DFT results

| Compound | System | Method | Remark | N-N distance in the transition state (breaking bond) [Å] | Magnitude of the transition state's imaginary frequency (rigid slab) [cm-1] | Net Bader charge on the adsorbate in the transition state [e] | Zero-point correction to the forward barrier [eV] |
|---|---|---|---|---|---|---|---|
| N2_ad → 2 N_ad on Rh(111) with a preadsorbed Cl layer of 7.0 atoms nm⁻² | 1.01 nm² cell | rev-vdW-DF2 | the layer rearranges into a higher form than its reference, and a lower one may exist | 1.81 | 530 | -0.93 | -0.02 |